Task: estimate the PBEsol+DMFT result for MnGaGe (P4/nmm).
Answer: maximum dynamically screened moment of a d shell in the paramagnetic state 2.480 μ_B and largest instantaneous d-shell magnetic moment 2.946 μ_B

Task: estimate the PBEsol+DMFT result for Si on the Ga site in Fe-Ni-Ga compound Fe₂NiGa (I4/mmm) (1 in 9).
Answer: maximum dynamically screened moment of a d shell in the paramagnetic state 1.736 μ_B and largest instantaneous d-shell magnetic moment 2.297 μ_B

Task: estimate the PBEsol+DMFT result for BaCoTe2O8 (C2/m).
Answer: maximum dynamically screened moment of a d shell in the paramagnetic state 2.856 μ_B and largest instantaneous d-shell magnetic moment 2.885 μ_B

Q: What does PBEsol+DMFT give for Ni on the Co site in Co-Cu-Al compound CoCu₂Al₂ (I4mm) (1 in 5)?
A: The maximum dynamically screened moment of a d shell in the paramagnetic state is 0.370 μ_B and the largest instantaneous d-shell magnetic moment is 1.371 μ_B.

Q: What does PBEsol+DMFT give for a (11-20) slab of Co-Au-Ag-In compound CoAu₂AgIn (P3m1) (6.5 Å film)?
A: The maximum dynamically screened moment of a d shell in the paramagnetic state is 1.877 μ_B and the largest instantaneous d-shell magnetic moment is 1.960 μ_B.

Task: estimate the PBEsol+DMFT result for VNi4Al (C2/m).
Answer: maximum dynamically screened moment of a d shell in the paramagnetic state 0.311 μ_B, largest instantaneous d-shell magnetic moment 1.908 μ_B and ratio of the quasiparticle effective mass to the band mass 1.419

Task: estimate the PBEsol+DMFT result for Rh3Co4 (R-3m).
Answer: maximum dynamically screened moment of a d shell in the paramagnetic state 0.916 μ_B, largest instantaneous d-shell magnetic moment 1.702 μ_B and ratio of the quasiparticle effective mass to the band mass 2.158

Q: What does PBEsol+DMFT give for Se on the Mo site in cubic BaMoO₃ (12.5% Se)?
A: The maximum dynamically screened moment of a d shell in the paramagnetic state is 1.310 μ_B and the largest instantaneous d-shell magnetic moment is 2.071 μ_B.

Task: estimate the PBEsol+DMFT result for As on the Sn site in tin titanium oxide (Sn₂TiO₄) (P4₂/mbc) (1 in 8) (remark: doubtful: the result may have an error that comes from the set-up or the analysis).
Answer: maximum dynamically screened moment of a d shell in the paramagnetic state 0.033 μ_B and largest instantaneous d-shell magnetic moment 1.090 μ_B

Q: What does PBEsol+DMFT give for Hg substituting for Zn in Sr2RuZnO6 (C2/m) (1 in 4)?
A: The maximum dynamically screened moment of a d shell in the paramagnetic state is 1.663 μ_B and the largest instantaneous d-shell magnetic moment is 2.226 μ_B.

Q: What does PBEsol+DMFT give for Nb on the vanadium site (15-fold site) in vanadium carbide (V₃C) (Cmcm) (1 in 18)?
A: The maximum dynamically screened moment of a d shell in the paramagnetic state is 0.123 μ_B and the largest instantaneous d-shell magnetic moment is 1.821 μ_B.

Task: estimate the PBEsol+DMFT result for hafnium zirconium titanium nitride (HfZr₂TiN₄) (P4mm).
Answer: maximum dynamically screened moment of a d shell in the paramagnetic state 0.149 μ_B and largest instantaneous d-shell magnetic moment 1.438 μ_B

Q: What does PBEsol+DMFT give for the Rh-Pd compound RhPd₄ (C2/m)?
A: The maximum dynamically screened moment of a d shell in the paramagnetic state is 0.318 μ_B, the largest instantaneous d-shell magnetic moment is 1.368 μ_B and the ratio of the quasiparticle effective mass to the band mass is 1.271.

Task: estimate the PBEsol+DMFT result for the Lu-Sc-Ni-Ga compound LuSc₃Ni₂Ga₂ (I4mm).
Answer: maximum dynamically screened moment of a d shell in the paramagnetic state 0.093 μ_B, largest instantaneous d-shell magnetic moment 1.027 μ_B and ratio of the quasiparticle effective mass to the band mass 1.127

Task: estimate the PBEsol+DMFT result for Co on the Ru site in calcium ruthenium nickel germanide (Ca₂RuNiGe₂) (P-4m2) (1 in 4).
Answer: maximum dynamically screened moment of a d shell in the paramagnetic state 0.644 μ_B and largest instantaneous d-shell magnetic moment 1.471 μ_B

Task: estimate the PBEsol+DMFT result for molybdenum indium oxide (MoInO₄) (P2₁/c).
Answer: maximum dynamically screened moment of a d shell in the paramagnetic state 0.582 μ_B, largest instantaneous d-shell magnetic moment 1.647 μ_B and ratio of the quasiparticle effective mass to the band mass 1.651

Q: What does PBEsol+DMFT give for YMnGeO5 (P-1)?
A: The maximum dynamically screened moment of a d shell in the paramagnetic state is 3.904 μ_B and the largest instantaneous d-shell magnetic moment is 3.979 μ_B.

Task: estimate the PBEsol+DMFT result for the neutral Cu interstitial in barium indium vanadium fluoride (BaInVF₆) (P3m1) (27-atom cell) (remark: doubtful: the run may have ended in a false, metastable or unconverged electronic or spin state).
Answer: maximum dynamically screened moment of a d shell in the paramagnetic state 2.950 μ_B and largest instantaneous d-shell magnetic moment 3.006 μ_B

Q: What does PBEsol+DMFT give for Sn on the Ga site (14-fold site) in Cr-Co-Ga compound CrCo₄Ga₃ (P4/mmm) (8.33% Sn)?
A: The maximum dynamically screened moment of a d shell in the paramagnetic state is 2.074 μ_B and the largest instantaneous d-shell magnetic moment is 2.766 μ_B.

Task: estimate the PBEsol+DMFT result for CrPt6Au (P4/mmm).
Answer: maximum dynamically screened moment of a d shell in the paramagnetic state 3.323 μ_B and largest instantaneous d-shell magnetic moment 3.609 μ_B

Q: What does PBEsol+DMFT give for Cr₈B₃C (C2)?
A: The maximum dynamically screened moment of a d shell in the paramagnetic state is 0.204 μ_B, the largest instantaneous d-shell magnetic moment is 1.912 μ_B and the ratio of the quasiparticle effective mass to the band mass is 1.242.

Q: What does PBEsol+DMFT give for Fe on the Sn site in scandium titanium tin nitride (Sc₂TiSnN) (P4/mmm) (25% Fe)?
A: The maximum dynamically screened moment of a d shell in the paramagnetic state is 0.327 μ_B and the largest instantaneous d-shell magnetic moment is 1.871 μ_B.

Q: What does PBEsol+DMFT give for the Ti-Fe-Al compound TiFe₃Al₂ (P4/mmm)?
A: The maximum dynamically screened moment of a d shell in the paramagnetic state is 0.807 μ_B, the largest instantaneous d-shell magnetic moment is 1.804 μ_B and the ratio of the quasiparticle effective mass to the band mass is 1.712.

Q: What does PBEsol+DMFT give for Ta₄CrMo₅C₄N₆ (Cm) (middle pair)?
A: The maximum dynamically screened moment of a d shell in the paramagnetic state is 1.789 μ_B and the largest instantaneous d-shell magnetic moment is 2.497 μ_B.

Q: What does PBEsol+DMFT give for rhodium cobalt phosphide (RhCoP) (P4/nmm)?
A: The maximum dynamically screened moment of a d shell in the paramagnetic state is 0.184 μ_B, the largest instantaneous d-shell magnetic moment is 1.378 μ_B and the ratio of the quasiparticle effective mass to the band mass is 1.306.

Q: What does PBEsol+DMFT give for strontium copper oxide (Sr₂CuO₃) (Immm)?
A: The maximum dynamically screened moment of a d shell in the paramagnetic state is 0.136 μ_B and the largest instantaneous d-shell magnetic moment is 0.760 μ_B.

Q: What does PBEsol+DMFT give for a (100) slab of Nb-Fe compound Nb₂Fe (I4/mcm) (9.0 Å film)?
A: The maximum dynamically screened moment of a d shell in the paramagnetic state is 0.630 μ_B, the largest instantaneous d-shell magnetic moment is 1.932 μ_B and the ratio of the quasiparticle effective mass to the band mass is 1.451.

Task: estimate the PBEsol+DMFT result for a (100) slab of Ti-In compound Ti₂In₅ (P4/mbm) (5.0 Å film).
Answer: maximum dynamically screened moment of a d shell in the paramagnetic state 0.792 μ_B, largest instantaneous d-shell magnetic moment 1.816 μ_B and ratio of the quasiparticle effective mass to the band mass 1.542

Task: estimate the PBEsol+DMFT result for Na on the Ca site (site 1 of 2) in calcium manganese nitride (Ca₃MnN₄) (Pmn2₁) (1 in 12).
Answer: maximum dynamically screened moment of a d shell in the paramagnetic state 1.445 μ_B and largest instantaneous d-shell magnetic moment 2.138 μ_B

Task: estimate the PBEsol+DMFT result for a substitutional Mo dopant (site 2 of 2) in 4H-Ge (1 in 32).
Answer: maximum dynamically screened moment of a d shell in the paramagnetic state 1.970 μ_B and largest instantaneous d-shell magnetic moment 2.498 μ_B

Q: What does PBEsol+DMFT give for a (110) slab of L21 ZrNi₂Sn (4.4 Å film)?
A: The maximum dynamically screened moment of a d shell in the paramagnetic state is 0.066 μ_B, the largest instantaneous d-shell magnetic moment is 1.011 μ_B and the ratio of the quasiparticle effective mass to the band mass is 1.156.

Task: estimate the PBEsol+DMFT result for Co on the Cu site in chalcopyrite CuBS₂ (1 in 8).
Answer: maximum dynamically screened moment of a d shell in the paramagnetic state 1.846 μ_B and largest instantaneous d-shell magnetic moment 1.946 μ_B